compound & system & theory & remark & result \\
\hline
dissociation of adsorbed N₂ into 2 adsorbed N atoms on Mo(110) at an O precoverage of 10.7 nm⁻² & surface cell area 1.12 nm² & harmonic transition-state theory on RPBE//rev-vdW-DF2 & the layer has a lower arrangement that the search missed; the barrier may be far too high, as the path may not begin at the reactant's lowest pose; the layer rearranges into a higher form than its reference, and a lower one may exist & log10 of the rate constant of the forward reaction in s⁻¹ at 200 °C -7.5; log10 of the rate constant of the forward reaction in s⁻¹ at 300 °C -4.2; log10 of the rate constant of the forward reaction in s⁻¹ at 400 °C -1.9; log10 of the reactive sticking coefficient at 300 °C, neglecting site blocking by the layer -17.5 \\
cyclo[C(CF₃)CHC(CF₃)OSiHO]* + * → cyclo[C(CF₃)CHC(CF₃)OSiO]* + H* over Ir(211) & - & harmonic transition-state theory on rev-vdW-DF2 & this method missed its lab check on barriers; the saddle is mainly another motion than the bond's breaking & log10 of the rate constant of the forward reaction in s⁻¹ at 200 °C 9.4; log10 of the rate constant of the forward reaction in s⁻¹ at 300 °C 10.0; log10 of the rate constant of the forward reaction in s⁻¹ at 400 °C 10.5; log10(k_rev/s⁻¹) at 300 °C, per site at unit coverages 3.1 \\
surface reaction Rh(CH₂CHCH₂)₃* + O* ⟶ Rh(CH₂CHCH₂)₂(CH₂CHCH)* + OH* on the Rh(211) slab & - & harmonic transition-state theory on RPBE//rev-vdW-DF2 & - & log10 of the site-normalized forward rate constant in s⁻¹ at unit coverages, 200 °C -2.5; log10 of the site-normalized forward rate constant in s⁻¹ at unit coverages, 300 °C 0.1; log10 of the site-normalized forward rate constant in s⁻¹ at unit coverages, 400 °C 1.9; log10(k_rev/s⁻¹) at 300 °C, per site at unit coverages -4.3 \\
reaction Al(N(CH3)2)3* + ScCp2Cl* → Al(N(CH3)2)3Cl* + ScCp2* on Al/Sc-terminated Al3Sc(111) & - & harmonic transition-state theory on optB88-vdW//rev-vdW-DF2 & the same calculation in rev-vdW-DF2 missed its lab check on barriers & log10 of the site-normalized forward rate constant in s⁻¹ at unit coverages, 200 °C -2.7; log10 of the site-normalized forward rate constant in s⁻¹ at unit coverages, 300 °C -0.3; log10 of the site-normalized forward rate constant in s⁻¹ at unit coverages, 400 °C 1.4; log10(k_rev/s⁻¹) at 300 °C, per site at unit coverages 3.1 \\
dissociation step *CH₃CH → *CH₃ + *CH on the (110) facet of IrAl terminated by both Al and Ir & - & harmonic transition-state theory on RPBE//rev-vdW-DF2 & - & log10 of the rate constant of the forward reaction in s⁻¹ at 200 °C -0.5; log10 of the rate constant of the forward reaction in s⁻¹ at 300 °C 1.9; log10 of the rate constant of the forward reaction in s⁻¹ at 400 °C 3.6; log10(k_rev/s⁻¹) at 300 °C, per site at unit coverages 2.8 \\
reaction CH3C(CH2)C(CH3)CH3* → dmbd* + H* on Ru(0001) & dmbd: 2,3-dimethylbutadiene & harmonic transition-state theory on rev-vdW-DF2 & this method missed its lab check on barriers & log10 of the rate constant of the forward reaction in s⁻¹ at 200 °C 11.4; log10 of the rate constant of the forward reaction in s⁻¹ at 300 °C 11.6; log10 of the rate constant of the forward reaction in s⁻¹ at 400 °C 11.8; log10(k_rev/s⁻¹) at 300 °C, per site at unit coverages 5.0 \\
dissociation of adsorbed AlH(CH₃)Cl into adsorbed AlHCl and CH₃ on the Al-terminated Al₃Ti(110) surface & - & harmonic transition-state theory on r²SCAN+rVV10//rev-vdW-DF2 & the same calculation in rev-vdW-DF2 missed its lab check on barriers; the saddle is mainly another motion than the bond's breaking & log10 of the rate constant of the forward reaction in s⁻¹ at 200 °C 6.1; log10 of the rate constant of the forward reaction in s⁻¹ at 300 °C 7.3; log10 of the rate constant of the forward reaction in s⁻¹ at 400 °C 8.1; log10(k_rev/s⁻¹) at 300 °C, per site at unit coverages 10.9; log₁₀ of the surface reaction probability per collision from the gas phase at 300 °C 0.0 \\
reaction Ti(N(CH3)2)Cl2* → Ti(N(CH3)2)Cl* + Cl* on N/Ti-terminated TiN(100) & - & harmonic transition-state theory on RPBE//rev-vdW-DF2 & - & log10 of the rate constant of the forward reaction in s⁻¹ at 200 °C 2.9; log10 of the rate constant of the forward reaction in s⁻¹ at 300 °C 4.6; log10 of the rate constant of the forward reaction in s⁻¹ at 400 °C 5.9; log10(k_rev/s⁻¹) at 300 °C, per site at unit coverages 8.6 \\
reaction Al(dmap)I2* → AlI2* + dmap* on Al-terminated θ-CuAl2(001) & dmap: 1-dimethylamino-2-propoxide & harmonic transition-state theory on r²SCAN+rVV10//rev-vdW-DF2 & the same calculation in rev-vdW-DF2 missed its lab check on barriers; DFT didn't follow the whole path & log10 of the rate constant of the forward reaction in s⁻¹ at 200 °C 0.4; log10 of the rate constant of the forward reaction in s⁻¹ at 300 °C 2.6; log10 of the rate constant of the forward reaction in s⁻¹ at 400 °C 4.2; log10(k_rev/s⁻¹) at 300 °C, per site at unit coverages 2.7; log₁₀ of the surface reaction probability per collision from the gas phase at 300 °C 0.0 \\
formation of Al(CH₃)* and CH₃CH(CH₂)CH₃* from Al(CH₃CH(CH₂)CH₃)(CH₃)* on the Al₃Ta(110) surface terminated by aluminum & - & harmonic transition-state theory on RPBE//rev-vdW-DF2 & no saddle was found on the path & log10 of the rate constant of the forward reaction in s⁻¹ at 200 °C 12.7; log10 of the rate constant of the forward reaction in s⁻¹ at 300 °C 13.0; log10 of the rate constant of the forward reaction in s⁻¹ at 400 °C 13.1; log10(k_rev/s⁻¹) at 300 °C, per site at unit coverages 12.2 \\
COH* dissociation to CO* + H* over the hexagonal MoSi₂(10-11) surface with Si termination & - & harmonic transition-state theory on rev-vdW-DF2 & this method missed its lab check on barriers & log10 of the rate constant of the forward reaction in s⁻¹ at 200 °C 6.3; log10 of the rate constant of the forward reaction in s⁻¹ at 300 °C 7.5; log10 of the rate constant of the forward reaction in s⁻¹ at 400 °C 8.3; log10(k_rev/s⁻¹) at 300 °C, per site at unit coverages -2.5 \\
CH₃CH₂CH₂(a) → CH₃CHCH₂(a) + H(a) on the Si-terminated (111) face of NiSi₂ & - & harmonic transition-state theory on r²SCAN+rVV10//rev-vdW-DF2 & the same calculation in rev-vdW-DF2 missed its lab check on barriers & log10 of the rate constant of the forward reaction in s⁻¹ at 200 °C -3.2; log10 of the rate constant of the forward reaction in s⁻¹ at 300 °C -0.4; log10 of the rate constant of the forward reaction in s⁻¹ at 400 °C 1.6; log10(k_rev/s⁻¹) at 300 °C, per site at unit coverages 4.0 \\
surface reaction Ir(CH₂CHCH₂)₂(CH₂CHCH)(a) → Ir(CH₂CHCH₂)₂(a) + CH₂CHCH(a) over Si-terminated IrSi(011) (axes b < a < c) & - & harmonic transition-state theory on rev-vdW-DF2 & this method missed its lab check on barriers & log10 of the rate constant of the forward reaction in s⁻¹ at 200 °C 2.9; log10 of the rate constant of the forward reaction in s⁻¹ at 300 °C 4.4; log10 of the rate constant of the forward reaction in s⁻¹ at 400 °C 5.4; log10(k_rev/s⁻¹) at 300 °C, per site at unit coverages -0.3 \\
the reaction SiHN(C(CH3)(NCH3))(CH3)* → SiN(C(CH3)(NCH3))(CH3)* + H* on Cu(111) & - & harmonic transition-state theory on optB88-vdW//rev-vdW-DF2 & the same calculation in rev-vdW-DF2 missed its lab check on barriers & log10 of the rate constant of the forward reaction in s⁻¹ at 200 °C 8.3; log10 of the rate constant of the forward reaction in s⁻¹ at 300 °C 9.1; log10 of the rate constant of the forward reaction in s⁻¹ at 400 °C 9.7; log10(k_rev/s⁻¹) at 300 °C, per site at unit coverages 9.6 \\
CH₃CCHC(CH₃)O(ads) → CH₃CCHCCH₃(ads) + O(ads) on NiAl(110) with mixed Al/Ni termination & - & harmonic transition-state theory on rev-vdW-DF2 & this method missed its lab check on barriers & log10 of the rate constant of the forward reaction in s⁻¹ at 200 °C 9.2; log10 of the rate constant of the forward reaction in s⁻¹ at 300 °C 10.0; log10 of the rate constant of the forward reaction in s⁻¹ at 400 °C 10.5; log10(k_rev/s⁻¹) at 300 °C, per site at unit coverages 5.9 \\
the reaction cyclo[CH2CH2CHCHCH]* → CpH* + H* on Hf/N-terminated HfN(100) & - & harmonic transition-state theory on r²SCAN+rVV10//rev-vdW-DF2 & the same calculation in rev-vdW-DF2 missed its lab check on barriers; the program warned about an electronic state & log10 of the rate constant of the forward reaction in s⁻¹ at 200 °C 1.6; log10 of the rate constant of the forward reaction in s⁻¹ at 300 °C 3.7; log10 of the rate constant of the forward reaction in s⁻¹ at 400 °C 5.2; log10(k_rev/s⁻¹) at 300 °C, per site at unit coverages 0.1 \\